Simulation summary

the gas-phase ion-pair formation e⁻ + WSF3 → WSF2⁺ + F⁻ + e⁻ / CCSD(T)//ωB97X-D3(BJ) (remark: not checked against measurements; some of this molecule's thresholds have a large triples correction) / thermochemical threshold at 0 K 10.21 eV
the gas-phase dissociative electron attachment e⁻ + OsOF2 → OsF2⁻ + O / ωB97M-V//ωB97X-D3(BJ) (remark: not checked against measurements) / thermochemical threshold at 0 K 3.03 eV
gas-phase dissociative electron attachment e⁻ + Zr(NH2)(NMe2) → Zr(NH2)⁻ + NMe2 / CCSD(T)//ωB97X-D3(BJ) (remark: not checked against measurements; a ground state's spin is unsure) / thermochemical threshold at 0 K 3.35 eV
gas-phase EI fragmentation pathway Ni(C2H4)(CO)3 + e⁻ → [Ni(CO)3]⁺ + C2H4 + 2e⁻ / ωB97M-V//ωB97X-D3(BJ) (remark: not checked against measurements; far from the other functionals; the double hybrid and the other functionals disagree) / thermochemical threshold at 0 K 8.20 eV
gas-phase ion-pair formation e⁻ + W(OMe) → W⁺ + OCH3⁻ + e⁻ / B2GP-PLYP-D3(BJ)//ωB97X-D3(BJ) (remark: not checked against measurements; a ground state's spin is unsure) / thermochemical threshold at 0 K 10.26 eV
gas-phase dissociative ionization e⁻ + SnMeCl → SnMe⁺ + Cl + 2 e⁻ / PBE0-D3(BJ)//ωB97X-D3(BJ) (remark: not checked against measurements) / thermochemical threshold at 0 K 10.76 eV
dissociative electron ionisation of an isolated SnF4(AsH3) molecule into SnF3(AsH3)⁺, atomic fluorine and 2 outgoing electrons / ωB97M-V//ωB97X-D3(BJ) (remark: not checked against measurements) / thermochemical threshold at 0 K 12.37 eV
the gas-phase dissociative ionization e⁻ + GeCl(OH)2 → GeCl(OH) + OH⁺ + 2 e⁻ / B2GP-PLYP-D3(BJ)//ωB97X-D3(BJ) (remark: not checked against measurements) / thermochemical threshold at 0 K 15.02 eV